Calculated properties

We ran DD-PBE0 on HSE06 geometries on carbon incorporated on the oxygen sublattice in wurtzite zinc oxide (charge 0, spin 1, about C1 symmetry, nucleus: Zn with 3 O at 1.96 to 2.00 Å and 1 C at 2.01 Å, 2.01 Å from the atom with the most spin) and found that its CQ(⁶⁷Zn) is 5.96 MHz and its spin density integrated over the atom's Voronoi cell is 0.084 electrons.